Simulation summary

## α-cristobalite SiO2 (101) with 4.9 Q3 silanols/nm², after 2.5 HCl/nm² was added, one impact of a neutral 50 eV Ar atom, incident along the normal, aimed at a point 0.1 Å from the highest Si atom, on a line that passes 1.16 Å from H 0.5 Å above the top and 0.81 Å from O 0.1 Å below the top, slab at 0 K
r2SCAN molecular dynamics results
remark: not checked against measurements; the slab is thin for this impact; one trajectory, not a mean
kinetic energy of the reflected Ar: 2.32 eV
share of its energy that the reflected Ar keeps: 4.6 %
exit angle of the reflected Ar (from the normal): 43 degrees
scattering angle of the reflected Ar (from its incident direction): 137 degrees